Compound	Space group	System	Functional	Remark	Result	lab value
CaLaPdAu	-	(110) film, about 10 Å thick, with Ni for the outermost Au	DFT-PBEsol	-	average nearest-neighbour interatomic distance 2.809 Å; separation of the outermost nuclei along the surface normal 7.854 Å; substituent–host nearest-neighbor distance in the film 2.639 Å	-
ZrF4	Ccce	sheet, 1 layer	HSE06+D3	-	average nearest-neighbour interatomic distance 2.118 Å; separation of the outermost nuclei along the surface normal 2.185 Å; length of lattice vector a 4.979 Å	-
Pt₆Ga₈Si (101̄1) surface	R3̄, No. 148	11.7 Å thick film	DFT-r2SCAN	-	specific surface energy 1.3 J/m2	-
In₂Al₂N₃P	Pm, No. 6	neutral P monovacancy, simulation box of 32 atoms	DFT-PBEsol	-	mean density of states in a window of roughly ±0.4 eV centred on EF 0.103 states/eV per atom	-
Li₄H₁₆AsP₃C₄O₁₂	P1, No. 1	-	SCAN+rVV10	doubtful: it includes the strain energy of another functional's geometry	enthalpy of formation -1.3 eV/atom	-
KLuW₂O₈	C2/c, No. 15	neutral interstitial K, supercell size: 24 atoms, reference: pure elements	DFT-r2SCAN	-	defect formation enthalpy ΔHf 2.4 eV	-
Fe3Pt	R-3m	-	DFT-PBEsol	-	magnetic moment 2.2 μB per atom	Fe3Pt (Cu3Au type, Pm-3m): saturation moment per atom = 2.24 μB (0 K, ordered state)
Ca₂VO₄	-	thin (010)-oriented layer, slab thickness of about 14 Å, indexed in the ordered cell, Ca atoms nearest the surface replaced with Pb	BEEF-vdW	-	magnetic moment 0.1 μB per atom	-
K₄Mg₄As₂BiSb	I4mm, No. 107	-	DFT-r2SCAN	-	electron effective mass 0.17 m0	-
BaSrCrO₄ (010) surface	P2₁/m, No. 11	14.4 Å thick film	HISS	-	magnetic moment 0.3 μB per atom	-
La₂FeCoCGe₂	Cm, No. 8	-	DFT-PBEsol	-	min. internuclear distance 1.744 Å	-
Ga₂BiSbS₄	P2/m, No. 10	-	DFT-r2SCAN	-	theoretical density 5.418 g/cc; average nearest-neighbour interatomic distance 2.820 Å; average distance from Bi to its 6 nearest neighbors 2.846 Å; average distance from Sb to its 6 nearest neighbors 2.800 Å	-
Nb₃S	C2, No. 5	Se atom occupying a S lattice site, substituted fraction x = 1/8	DFT-PBEsol	-	mean density of states in a window of roughly ±0.4 eV centred on EF 0.642 states/eV per atom	-
Y₅CS₅ (010) surface	C2/m, No. 12	8.1 Å thick film	DFT-HSE06	-	work function φ 2.8 eV	-
MgLuNO	P4/mmm, No. 123	-	DFT-HSE06	-	Hill shear modulus 131.9 GPa; polycrystalline Young's modulus (Hill) 314.1 GPa; C11 332.5 GPa; C12 57.12 GPa; C13 94.11 GPa; C33 375.3 GPa	-
Co₂ZnAl₃ (101) surface	P4/mmm, No. 123	10.9 Å thick film	PET-OMat-S (machine-learned potential)	-	specific surface energy 1.7 J/m2	-
VPdAu (110) surface	I4mm, No. 107	3.9 Å thick film	DFT (LDA)	doubtful	magnetic moment 0.5 μB per atom	-
CrNiN₂ (110) surface	I4̄2d, No. 122	6.1 Å thick film	DFT-PBEsol	-	work function φ 5.3 eV	-
Na5HCl4	I4/mmm	neutral Na vacancy (next to 2 Cl and 4 H), 30-atom cell	DFT-HSE06	-	calculated gap between the highest occupied and lowest unoccupied levels 2.752 eV; total spin magnetic moment of the cell 1 μ_B	-
Ba₂AlSiP (010) surface	P2₁/m, No. 11	17.3 Å thick film	r2SCAN+D3(BJ)	-	ionization potential (IP) 3.0 eV	-
AgInSe₂	R3̄m, No. 166	Ru atom occupying an Ag lattice site, substituted fraction x = 1/13	MACE-MPA-0 (machine-learned potential)	-	substitution energy 0.7 eV	-
Sr₄Ni₄Sb₃AsN₂	P1, No. 1	-	DFT-r2SCAN	-	mean density of states in a window of roughly ±0.4 eV centred on EF 0.557 states/eV per atom; enthalpy of mixing ΔH_mix from the C2/m end members Sr₂Ni₂As₂N and Sr₂Ni₂Sb₂N 10.83 meV per atom	-
MgYPt₂ (110) surface	Fm3̄m, No. 225	7.0 Å thick film	DFT-PBEsol	doubtful	work function φ 3.8 eV	-
NiPtBi₂O₈	P2/m, No. 10	-	DFT-HSE06	-	mean density of states in a window of roughly ±0.4 eV centred on EF 0.015 states/eV per atom; largest on-site spin moment 1.711 μ_B	-
V₆CrRu	P4/mmm, No. 123	-	DFT-PBEsol	-	V/N 13 Å³ per atom	-
TaNb2	-	(001) film, about 10 Å thick, with V for the outermost Nb	DFT-r2SCAN	-	calculated E_gap 0.0 eV	-
Mg₂CdZnO₄ (112̄0) surface	P3m1, No. 156	8.3 Å thick film	HSEsol	-	calculated E_gap 2.8 eV	-
TiCoNiCu	-	thin (110)-oriented layer, ~8 Å thick	DFT-PBEsol	-	work function φ 4.6 eV	-
Pb3Sn2SeTe4	Cm	-	DFT-r2SCAN	-	length of lattice vector a 7.831 Å; length of lattice vector b 4.521 Å; unit cell dimension c 18.76 Å	-
HfCuGa	P6̄2m, No. 189	-	WC	doubtful: it includes the strain energy of another functional's geometry	enthalpy of formation -0.4 eV/atom	-
Pb₇Se₂Te₅	P1̄, No. 2	Sb atom occupying a Pb lattice site (site 1 of 4), substituted fraction x = 1/14	DFT-r2SCAN	-	length of lattice vector a 4.567 Å; length of lattice vector b 7.840 Å; unit cell dimension c 13.65 Å; lattice volume change on a per-atom basis -0.072 %	-
TiNi2Si6	P-3m1	(10-10) surface, 9.6 Å film	DFT-HSE06	-	work function φ 4.9 eV	-